compound & case & functional & remark & thermochemical onset at 0 K [eV] \\
\hline
reaction HfF$_{4}$(OH$_{2}$)(g) + e⁻ → HfF$_{4}$⁻(g) + H$_{2}$O⁺(g) + e⁻ & - & r²SCAN-D4//ωB97X-D3(BJ) & not checked against measurements & 12.67 \\
gas-phase dissociative electron attachment e⁻ + AlMe3(PMe3) → AlMe2(PMe3) + CH3⁻ & - & B2GP-PLYP-D3(BJ)//ωB97X-D3(BJ) & not checked against measurements & 3.56 \\
gas-phase dissociative electron attachment e⁻ + ZnEt(SH) → Zn(SH) + C2H5⁻ & - & CCSD(T)//ωB97X-D3(BJ) & not checked against measurements & 3.24 \\
the gas-phase dissociative electron attachment e⁻ + ZnMe2(NMe3) → ZnMe(NMe3) + CH3⁻ & - & ωB97M-V//ωB97X-D3(BJ) & not checked against measurements & 3.16 \\
SiH$_{3}$CH$_{2}$CH$_{2}$⁺ + SiH$_{3}$⁻ channel in the electron-impact ion-pair dissociation of gas-phase (CH$_{2}$SiH$_{3}$)$_{2}$ & parent molecule: 1,4-disilabutane & B2GP-PLYP-D3(BJ)//ωB97X-D3(BJ) & not checked against measurements & 9.19 \\
the gas-phase dissociative ionization e⁻ + RhMeCl → RhCl + CH3⁺ + 2 e⁻ & - & CCSD(T)//ωB97X-D3(BJ) & not checked against measurements & 12.02 \\
the gas-phase ion-pair formation e⁻ + AlCl2(OSiH3) → AlCl2⁻ + SiH3O⁺ (rearranged) + e⁻ & - & B2GP-PLYP-D3(BJ)//ωB97X-D3(BJ) & not checked against measurements & 9.61 \\
gas-phase dissociative electron attachment e⁻ + MoO2(acac)2 → MoO(acac)2 + O⁻ & acac: acetylacetonato & r²SCAN-D4//ωB97X-D3(BJ) & not checked against measurements & 4.48 \\